First-principles data

PBE0-D3(BJ) on r²SCAN+rVV10 geometries predicts that the reaction Si-O + H2 → Si-H + H-O of one molecule with one Si-O bond in SiO$_2$ (amorphous, ordinary density, from bond switching) (lowest found in a search over such bonds) (remark: barely checked against measurements; the glass is a bond-switching model; probably about 0.2 eV too low, to judge by coupled cluster on molecules; the attacked bond doesn't fully break) has a barrier height ΔE‡ relative to the infinitely separated molecule and glass of 1.81 eV.
r²SCAN+rVV10 gives the etch step I(g) → I (on its neighbour Si and a further Si), with the surface's Si-Si parted (the first reaction of I• near the Si-Si back bond of (*Si)2(*SiH)SiI) on Si(100)-(2×1):H with one H on each dimer atom (1.18 nm² cell) (remark: this method missed its lab check on barriers; a barrierless path may exist; a lower path may exist; another bond may react more easily; semilocal DFT tends to lower or remove radicals' barriers; the saddle may be that of another motion; without the halogen atom's spin-orbit coupling) a transition-state energy relative to the separated reactants of -0.24 eV.